Simulation summary

1. Y on Al's site in a stack of amorphous Al2O3 between Mo(110) electrodes with 6.2 more O per nm², 2.4 Å from the electrode's outer plane at interface 1, at a site bonded to 5 O, 8.9×10¹³ per cm²: GGA-PBEsol (remark: one site in one model) electrons donated by the defect to the electrode (Bader) 0.07, Bader charge of the Y atom 2.04 e
2. neutral Se atom interacting with a neutral Au atom in vacuum, energies in the center-of-mass system, collision at zero impact parameter, lowest state found: scalar-relativistic ωB97M-V (remark: not checked against measurements) closest-approach distance at 1000 eV 0.692 Å, closest-approach distance at 3000 eV 0.509 Å
3. reaction 2 Ru(acac)3(g) + 12 SiH2Cl2(g) → Ru2Si3(s) + 9 SiCl2(g) + 9 C2H2(g) + 12 CO(g) + 21 H2(g) + 6 HCl(g), acac: acetylacetonate: r²SCAN+rVV10//rev-vdW-DF2 (remark: this method missed its lab check, putting depositions too far uphill) ΔE_elec of reaction 60.25 eV, ΔrG at 200 °C, pi = 1 bar for every gas 25.72 eV, ΔrG at 300 °C, pi = 1 bar for every gas 19.59 eV, ΔrG at 400 °C, pi = 1 bar for every gas 13.43 eV
4. organosilicate glass (SiCOH) with CH2 as a quarter of its bridges (modelled as Si32C16O48H32), one HF molecule: r²SCAN on r²SCAN+rVV10 geometries (remark: not checked against measurements; the glass is a bond-switching model) median permeation barrier over 5 cells (highest point on the lowest-barrier path through the glass, relative to the free gas) -0.02 eV, median diffusion barrier over 5 cells (highest point on the lowest-barrier path through the glass, relative to the lowest-energy site) 0.45 eV
5. hydroxylated rutile-SnO2(110) carrying 4.7 terminal OH nm⁻² and 4.7 bridging OH nm⁻², reaction O-H* + HfCl4 → O-HfCl3* + HCl (first ligand exchange), A = 1.29 nm² per surface cell: r²SCAN+rVV10 (remark: sensitive to the slab's thickness) Bader charge of the reacting O atom at the transition state -1.29 e, Bader charge of the reacting H atom at the transition state 0.58 e, Bader charge of the reacting Hf atom at the transition state 2.56 e, Bader charge of the reacting Cl atom at the transition state -0.70 e
6. bare (100) face of TiN, inhibitor layer of HCOOH (bound by HCOOH → CHO2* + ½ H2), A = 1.78 nm² per cell: r²SCAN+rVV10 (remark: this method missed its lab check on layers' densities and losses; its electronic state is in doubt) reaction energy per additional molecule on increasing the coverage from 0 to 0.6 nm⁻² -2.55 eV, reaction energy per additional molecule on increasing the coverage from 0.6 to 1.1 nm⁻² -2.54 eV, reaction energy per additional molecule on increasing the coverage from 1.1 to 1.7 nm⁻² -2.54 eV, reaction energy per additional molecule on increasing the coverage from 1.7 to 2.2 nm⁻² -2.50 eV, reaction energy per additional molecule on increasing the coverage from 2.2 to 3.4 nm⁻² -2.50 eV, reaction energy per additional molecule on increasing the coverage from 3.4 to 3.9 nm⁻² -2.46 eV
7. molybdenum (Mo) (Im-3m, no. 229), Mo-site Mg at an edge dislocation with b ∥ ⟨100⟩, b = ⟨100⟩, line direction ⟨011⟩, slip plane (011), defect spacing of 8.9 Å along the line: GGA-PBEsol dNN(Mg) in the bulk 2.76 Å, Lowdin charge of Mg, bulk 1.17 e
8. polar o-phase (Pca21) HfO2 (001) layer between two grounded Si-terminated WSi2 (001) contacts, 8 cation planes thick, tetragonal WSi2 strained to fit the film, abrupt single-domain model, polarization counted from cubic fluorite: PBEsol on r²SCAN+rVV10 geometries (remark: the same calculation in r2SCAN+rVV10 missed its lab check; includes any change in the interface's bonding) ferroelectric modulation of the electron barrier height (polarisation away from minus towards the electrode) -0.61 eV
9. gas-phase dissociation Zr(MeCp)2Me(OMe) → Zr(MeCp)2(OMe) + CH3: r²SCAN-D4//ωB97X-D3(BJ) (remark: not checked against measurements) dissociation energy at 0 K 2.30 eV
10. hydroxylated m-HfO2(-111) surface (OH coverage: 2.3 nm⁻² terminal, 2.3 nm⁻² bridging), loss peak (mostly the O-H stretch of hydrogen-bonded OH bonded to two Hf) in the infrared difference spectrum (after less before, reacting groups only, field normal to the surface, 20 cm-1 line width) of the step O-H* + Hf(OMe)4 → O-Hf(OMe)3* + MeOH, in-plane cell area of 1.3 nm²: r²SCAN+rVV10 (remark: not checked against measurements; the product may have lower forms) IR intensity loss per cell (equivalent single line of the same peak height) 74 km/mol
11. amorphous In-Ga-Zn oxide (In:Ga:Zn = 1:1:4), Zn atom (bonded to 4 O; 3.38 Å from the defect) at an O vacancy (charge +2; the missing O was bonded to 1 In, 1 Ga and 1 Zn; nearest metals In at 2.2 Å, Zn at 2.3 Å, Ga at 2.8 Å, Zn at 3.1 Å and Zn at 3.4 Å): HSE06 on r²SCAN geometries (remark: such values missed their lab check; a learned potential made the glass) ⁶⁷Zn quadrupole coupling constant (C_Q) -12.0 MHz
12. gaseous Si(NMe2)(OMe)3, name: (dimethylamino)trimethoxysilane: ωB97M-V without VV10//ωB97X-D3(BJ) net dipole moment 0.89 D
13. gaseous As(OH)⁻, doublet, anion of: hydroxoarsenic: ωB97X-D3(BJ) energy of zero-point vibrations 0.336 eV
14. neutral Br atom interacting with a neutral Rb atom in vacuum, lowest state found, E(AB) − E(A) − E(B): scalar-relativistic r²SCAN (remark: not checked against measurements) V(r = 1.3 Å) 57.39 eV, V(r = 1.4 Å) 40.43 eV, V(r = 1.5 Å) 28.57 eV, V(r = 1.6 Å) 20.35 eV, V(r = 1.8 Å) 8.865 eV, V(r = 2 Å) 2.502 eV
15. adsorbed Zr atom on Si/Zr-terminated ZrSi(001) (CrB type), bulk-terminated surface: r²SCAN + transition-state theory with r²SCAN vibrations (remark: this method missed its lab check on pure metals' adatoms; its lowest form is Zr on Si's site plus Si adatom; uses lower magnetic states in which it wasn't relaxed; this ideal face wouldn't be stable in equilibrium) lg D_defect (D in cm²/s, 300 °C, along [100]) -22.9, common logarithm of the surface mass-transport product δD (cm³/s) for diffusion along [100] in stoichiometric material at 100 °C -63.7, common logarithm of the surface mass-transport product δD (cm³/s) for diffusion along [100] in stoichiometric material at 300 °C -44.4, common logarithm of the surface mass-transport product δD (cm³/s) for diffusion along [100] in stoichiometric material at 400 °C -39.0
16. amorphous Al2O3 surface at a coverage of 7.2 OH per nm², O atom (in CH3O3S; bonded to S; accepting an H bond from O; one of 2 alike) of reacted MeSO3H (split into CH3O3S (on Al) and H (on O)), surface coverage 0.90 nm⁻²: r²SCAN ΔSCF on r²SCAN+rVV10 geometries (remark: not checked against measurements; one small patch, and a learned potential made the glass; the surface is metastable, as it has a lower form; other products may be lower) ΔBE(O 1s) relative to gas-phase MeSO3H (O bonded to S) -1.00 eV, initial-state part of the O 1s shift (relative to O bonded to S in gaseous MeSO3H) 0.07 eV, final-state (screening) part of the O 1s shift (relative to O bonded to S in gaseous MeSO3H) -1.07 eV
17. TS for the gas-phase reaction of C6H5NH2 with Si(OH)(OSiH3)3 to give H2O and Si(OSiH3)3(NHC6H5), singlet path; second reactant: a molecular model of a lone silanol; surface modeled: silica: ωB97X-D3(BJ) length of the developing silicon–nitrogen bond 1.86 Å, Mayer bond index for the forming Si-N bond 0.86
18. InGaZnO4 (amorphous), O atom (bonded to 1 In and 2 Ga at 1.82 to 2.09 Å), pristine structure from quench run 2: r²SCAN with semicore states (remark: such values missed their lab check; a learned potential made the glass) C_Q(¹⁷O) 4.93 MHz
19. single F-for-O substitution in an amorphous oxide with cation composition In:Ga:Zn = 3:2:1, O site with Ga–O = 1.84 Å and In–O = 2.08, 2.11 Å before defect formation: DD-PBE0 (remark: a learned potential made the glass; not checked against measurements; one site in one model; includes a lasting rearrangement of the glass) (+/−) CTL below the CBM -0.66 eV
20. organosilicate glass (SiCOH) with two methyl groups to three Si (modelled as Si27C18O45H54), reaction Si-O + H2S → Si-SH + H-O of one molecule with one Si-O bond, at one 1.64 Å bond picked for a low product, with the attacked Si bonded to 3 O and 1 C, and the leaving O to 2 Si at an angle of 134° to the bond, in the product: r²SCAN+rVV10 (remark: the glass is a bond-switching model) d(Si–O) between the attacked and leaving atoms 4.02 Å, separation between the Si under attack and the incoming molecule's S 2.16 Å, distance between the S of the molecule and the transferred H 2.52 Å, r(leaving O···transferred H) 0.97 Å
21. gaseous SiH2Cl, name: chlorosilyl radical: r²SCAN-D4//ωB97X-D3(BJ) (remark: this method's mean absolute error is over its lab check's limit) EA_ad 1.69 eV
22. the gas-phase dissociative ionization e⁻ + Al(O2CH)3 → Al(O2CH)2⁺ + O2CH + 2 e⁻: PBE0-D3(BJ)//ωB97X-D3(BJ) (remark: not checked against measurements) thermochemical threshold at 0 K 11.90 eV
23. Nb (Im-3m), in shear on (110) along [1-11], other stresses relaxed: r²SCAN (remark: the structure may change to another form before the highest stress) relative volume change at 2.4% shear strain 0.0 %, relative volume change at 3.5% shear strain 0.1 %, relative volume change at 5.2% shear strain 0.1 %, relative volume change at 7% shear strain 0.1 %, relative volume change at 10.5% shear strain 0.3 %, relative volume change at 14% shear strain 0.5 %
24. gaseous SiH3(CH2SiMe3), name: (trimethylsilylmethyl)silane: binary-encounter-Bethe (BEB) theory on Hartree-Fock orbitals with an ωB97M-V threshold (remark: not checked against measurements) total electron ionization cross section at 100 eV 17.9 Å², total electron ionization cross section at 200 eV 13.8 Å², total electron ionization cross section at 500 eV 7.87 Å², total electron ionization cross section at 1000 eV 4.71 Å²